{"compound": "CuPt-ordered In2SbAs", "space_group": "R3m", "method": "PBE", "remark": "doubtful", "density of states within about 0.2 eV of the Fermi level [states/eV per atom]": 0.040}
{"compound": "Li2Sr6SbAsO12", "space_group": "R-3, #148", "system": "(11-20) in-plane biaxial strain of +0.8%", "method": "PW91", "calculated smallest direct gap [eV]": 3.352}
{"compound": "Ru4GePb", "space_group": "P-6, #174", "method": "PET-OMat-S (machine-learned potential)", "remark": "without LO-TO splitting", "highest zone-center phonon [cm⁻¹]": 326}
{"compound": "CaHoPd2", "space_group": "Fm-3m", "system": "-1.5% biaxial strain in the (001) plane", "method": "PBE", "remark": "not the ground state", "calculated band gap [eV]": 0.0}
{"compound": "ordered In0.5Ga0.5P", "space_group": "P3m1, #156", "system": "[1-100] axis strained uniaxially by -2%", "method": "PET-MAD-S 1.6 (machine-learned potential)", "energy relative to the unstrained cell [meV/atom]": 2.955, "uniaxial stress, positive in tension [GPa]": -2.050}
{"compound": "Chevrel-phase Mo6SnS8", "method": "revTPSS", "remark": "doubtful", "density of states within about 0.4 eV of the Fermi level [states/eV per atom]": 0.465}
{"compound": "ordered Al0.5Ga1.5O3", "space_group": "R3, #146", "system": "(10-10) in-plane biaxial strain of +0.8%", "method": "PET-OMAD-S (machine-learned potential)", "energy relative to the unstrained cell [meV/atom]": 1.443, "mean in-plane stress, positive in tension [GPa]": 3.017}
{"compound": "Ta2MoGeSi5", "space_group": "Cm, #8", "method": "PBEsol", "mean distance from the Ta site to its 10 nearest neighbours [Å]": 2.683}
{"compound": "Ga2CS", "space_group": "P3m1, #156", "method": "PBE", "electron effective mass [electron masses]": 0.15}
{"compound": "cubic rubidium cadmium chloride", "method": "PET-OMAD-S (machine-learned potential)", "bulk modulus [GPa]": 35}
{"compound": "Mo3Fe3Sn2", "space_group": "Amm2, #38", "system": "[001] axis strained uniaxially by -2.4%", "method": "PBEsol", "volume [Å³ per atom]": 15}
{"compound": "LiCdNiF6", "space_group": "P-31c, #163", "method": "PBE+U", "lattice constant a [Å]": 5.153, "lattice constant c [Å]": 9.636}